First-principles data

Calculations on a freestanding nanowire (growth direction [100], diameter 1.51 nm) of aluminium (No. 225) (periodic cell containing 45 atoms) with DFT (r2SCAN) yield an electronic density of states at the Fermi energy, N(E<sub>F</sub>) of 0.366 states/(eV atom).

With RPBE on rescaled r2SCAN geometries, we obtain for a freestanding nanowire (growth direction [110], diameter 1.26 nm) of moly disilicide (No. 139) (Mo<sub>14</sub>Si<sub>28</sub> per period, 42 atoms in total) (remark: functionals differ widely on its moments; its moments gain little, and may vanish with more k-points) an electronic density of states at the Fermi energy, N(E<sub>F</sub>) of 0.603 states/(eV atom).